First-principles data

| Compound | System | Theory | Remark | ΔE_seg (bulk interstitial reference in NiAl, negative = segregation favored) [eV] |
|---|---|---|---|---|
| interstitial O at the Σ9 (221)[1-10] symmetric tilt grain boundary in CsCl-type NiAl | most stable interstitial site, one solute atom per 0.74 nm² | r2SCAN | not checked against measurements | -2.00 |